| Formula | Space group | System | experiment | Functional | Remark | Result |
|---|---|---|---|---|---|---|
| Zr3S2Se4 | P3m1 | Sb substituting for Se (site 4 of 4), 1 in 16 | - | DFT-LDA | doubtful: the moment doesn't fit the electron count, so bands are partly filled on this k-mesh | theoretical gap between the highest occupied and lowest unoccupied levels 0.000 eV |
| Ag5Al3 | Cm | neutral H interstitial, 32-atom cell | - | DFT (PBEsol) | - | N(E) within ~0.4 eV of EF 0.243 states/eV per atom |
| Ta2NbRu2Cu(1 1 0) slab | P4mm, no. 99 | slab thickness = 4.3 Å | - | HSE12s | doubtful: it includes the strain energy of another functional's geometry | E_surf 2.36 J/m² |
| GaAl3N3P | Amm2, no. 38 | - | - | CAM-B3LYP | - | theoretical maximum gap around the Fermi energy 3.205 eV; theoretical gap between the highest occupied and lowest unoccupied levels 3.205 eV |
| Al2O3 | P21/c | (001) surface, 7.5 Å film | Al2O3 (phase not stated): mean surface energy 0.905 J/m² (polycrystal) | DFT (PBEsol) | - | E_surf 1.35 J/m² |
| MgLa7 | Fm-3m, no. 225 | neutral antisite magnesium on the lanthanum sublattice (MgLa) (next to 12 La), magnesium-rich, 32 atoms/cell | - | SevenNet-0 (machine-learned potential) | - | defect formation enthalpy ΔHf -0.22 eV |
| BaTiNiAs2(1 0 0) slab | I-4m2, no. 119 | slab thickness = 8.0 Å | - | r2SCAN meta-GGA | - | average nearest-neighbor distance 2.583 Å; slab thickness between the outermost nuclei 7.151 Å; closest atom–atom distance 2.312 Å |
| Zr4CuGa(1 0 1) slab | P4/mcc, no. 124 | slab thickness = 4.1 Å | - | r2SCAN meta-GGA | - | E_surf 1.74 J/m² |
| Pd4SiP | Fddd, no. 70 | lead on the silicon site (PbSi), 1 out of 4 | - | vdW-DF-cx | - | N(E) within ~0.4 eV of EF 0.502 states/eV per atom |
| AsSe2 | C2/m, no. 12 | - | - | r²SCAN+D3(BJ) | - | cell parameter a 15.00 Å; unit cell dimension b 3.847 Å; lattice parameter c 5.703 Å |
| LaInO | P4/nmm | (100) surface, 6.1 Å film | - | HSE06 hybrid DFT | - | theoretical band gap 0.00 eV |
| silver indium telluride | Pna21, no. 33 | - | AgInTe2 (I-42d): formation enthalpy -123 kJ/mol | r2SCAN meta-GGA | - | ΔEf -0.37 eV atom⁻¹ |
| Zr3MnAl3Si2 | P-62m | (10-10) surface, 11.4 Å film | - | SevenNet-l3i5 (machine-learned potential) | - | E_surf 1.80 J/m² |
| Ti4Mo | I4/m | (100) surface, 7.2 Å film | - | HISS | - | N(E) within ~0.2 eV of EF 0.801 states/eV per atom |
| RhPt4 | R-3m, no. 166 | palladium on the platinum site (PdPt) (next to 12 Pt), 1 out of 28 | - | HSE06 hybrid DFT | - | N(E) within ~0.4 eV of EF 1.169 states/eV per atom |
| BaMnF4 | Cmc21 | (010) surface, 7.5 Å film | - | HSEsol | not the ground state | ionization potential 6.01 eV |